Calculated properties

* bare Ge(100) in the p(2×2) buckled-dimer reconstruction, surface Ge atom (bonded to 3 Ge, and to Cl of the adsorbate; 0.5 Å below the adsorbate-free surface's top heavy atom; one of 2 alike) beside the adsorbed product of the step MoO2Cl* → MoO2* + Cl* (earlier: MoO2Cl2 dissociates at its bond to Cl), adsorbed at a surface density of 0.78 × 10¹⁴ per cm²: HSE06 ΔSCF on r2SCAN+rVV10 geometries (remark: its lab check passed, but had no case like this; a 3p hole stands in for the 3d one; the product may have lower forms) EB(Ge 3d5/2) (adsorbate-free surface E_vac = 0, calibrated to one experimental line) 34.39 eV, ΔBE(Ge 3d5/2) vs. the substrate peak 0.57 eV
* InGaZnO4 (R3m) with Mn on 11.1% of the In sites (1.4×10²¹ cm⁻³), crystal with Ga and Zn in separate layers, periodic array of neutral dopants, at the undoped r2SCAN lattice, no spin-orbit coupling: TASK on r2SCAN geometries (remark: not checked against measurements) calculated centroid of the lowest majority-spin in-gap impurity band above the VBM 0.89 eV, calculated minimum energy of the lowest spin-majority impurity band in the band gap, measured from the valence band maximum 0.84 eV, calculated E_top − E_VBM of the lowest majority-spin in-gap impurity band 0.93 eV, filling fraction of the lowest in-gap impurity band in the majority spin channel 100 %, share on Mn of the lowest majority-spin impurity band in the gap 50 %, manganese-neighbour weight of the lowest majority-spin impurity band in the gap 39 %
* reaction WH2Cp2* → WH2(cyclo[CCHCHCHCH])(Cp)* + H* on W(110): harmonic transition-state theory on RPBE//rev-vdW-DF2 (remark: an adsorbate's ring lies on the surface, and has nearly left its metal; it probably has a faster way to split) log10(k1/s⁻¹), forward step, T = 200 °C 6.3, log10(k1/s⁻¹), forward step, T = 300 °C 7.6, log10(k1/s⁻¹), forward step, T = 400 °C 8.5, common logarithm of the rate constant of the back reaction in s⁻¹ per site, at 300 °C and unit coverages -0.5
* monoclinic Sn4Ni3 (space group C2/m): r2SCAN + spin-orbit coupling + Boltzmann transport (remark: the same calculation in r2SCAN missed its lab check) phonon-limited resistivity at 373 K, xx component, along a 27.2 μΩ-cm, electron–phonon-limited resistivity ρyy(373 K) along b 12.2 μΩ-cm, ρzz at 373 K (phonon-limited) 22.6 μΩ-cm, off-diagonal xz component of the phonon-limited resistivity tensor at 373 K 8.33 μΩ-cm, average electrical resistivity over crystal directions at 373 K, phonon scattering only 17.3 μΩ-cm
* clean (0001) surface of Co, reaction H2O → OH* + H* (dissociative adsorption), 0.84 nm² simulation cell: RPBE//r2SCAN+rVV10 (remark: r2SCAN+rVV10 missed its lab check on barriers) Ea (relative to the adsorbed state) 1.12 eV, transition-state energy relative to the separated reactants 1.08 eV, reverse barrier 1.36 eV
* w-aluminium nitride, B_Al–Li_Al center, charge 0, spin 1, about C1 symmetry, nucleus: Li with 4 N at 1.89 to 2.33 Å, part of the defect, 2.33 Å from the atom with the most spin: PBEsol on HSE06 geometries a_iso(⁷Li) -5.14 MHz, lithium-7 axial hyperfine parameter (A∥ − a_iso)/2 -0.86 MHz, quadrupole coupling constant χ(⁷Li) 0.35 MHz, Voronoi spin population of the atom 0.057 electrons
* reaction Ir(cyclo[CCH2CH2CHCHCH2CH2CH])(Cp)* → Ir(Cp)* + cyclo[CCH2CH2CHCHCH2CH2CH]* on Ir(111): harmonic transition-state theory on rev-vdW-DF2 (remark: this method missed its lab check on barriers; an adsorbate's ring lies on the surface, and has nearly left its metal; no saddle was found on the path) log10(k1/s⁻¹), forward step, T = 200 °C 0.0, log10(k1/s⁻¹), forward step, T = 300 °C 2.6, log10(k1/s⁻¹), forward step, T = 400 °C 4.4
* H-terminated 4H-SiC(000-1) (one H per surface C atom), etch step (*Si)3CH + H(g) → (*Si)2CH2 + *Si• (H• breaking the C-Si back bond, from the C side), lateral cell size: 0.98 nm²: rev-vdW-DF2//r2SCAN+rVV10 (remark: r2SCAN+rVV10 missed its lab check on barriers; a lower path may exist; on the hexagonally stacked one of this polytype's two terraces; semilocal DFT tends to lower or remove radicals' barriers) forward barrier from the adsorbed state 0.92 eV, transition-state energy relative to the separated reactants 0.83 eV, reverse barrier 0.61 eV, overall barrier height (largest energy of any state relative to any preceding state) 0.92 eV
* clean (111) surface of copper, surface Cu atom (bonded to 9 Cu, and to O of the adsorbate; 0.2 Å above the adsorbate-free surface's top heavy atom; one of 2 alike) beside intact adsorbed Hf(OtBu)4, adsorbed at a surface density of 0.67 × 10¹⁴ per cm²: r2SCAN on r2SCAN+rVV10 geometries ground-state Bader charge of Cu 0.20 e, Q_Bader of Cu (final state, incl. core-hole charge) 0.70 e
* gas-phase oxidative addition of H2O to Cu(acac) giving CuH(acac)(OH), acac: acetylacetonate: ωB97M-V//ωB97X-D3(BJ) (remark: this method missed its lab check on activation energies) enthalpy of activation at 298 K (singlet pathway, from separated reactants) 109.0 kJ/mol
* In0.5Ga0.5As(110) (clean surface), Cl atom (bonded to Mo, and to In of the surface) of intact adsorbed MoO2Cl2, adsorbed at a surface density of 0.69 × 10¹⁴ per cm²: PBEsol ΔSCF on r2SCAN+rVV10 geometries (remark: its lab check passed, but had no case like this; the alloy is an ordered stand-in) EB(Cl 2p3/2) (adsorbate-free surface E_vac = 0, calibrated to one experimental line) 203.63 eV
* La on W's site in amorphous W39Si23N38, mean over sites: RPBE on r2SCAN geometries (remark: not checked against measurements; a learned potential made the glass; only 1 site gave a value; sites were chosen for an easy hop of the host's atom) defect-pair binding energy with a neighbouring V_W (positive: attractive, negative: repulsive) -0.15 eV